First-principles data

r2SCAN predicts that the (0001) face of trigonal Ni3AlO6 (P-3m1) has a surface energy of 0.86 J/m².
r2SCAN predicts that the (10-10) face of WC-type ZrSe (P-6m2) has a surface energy of 1.49 J/m².
r2SCAN gives the (11-24) face of hexagonal GdZrB4 (P6/mmm) a surface energy of 2.49 J/m².
r2SCAN predicts that the (100) face of orthorhombic Mn5GeSi2 (Amm2) has a surface energy of 1.52 J/m².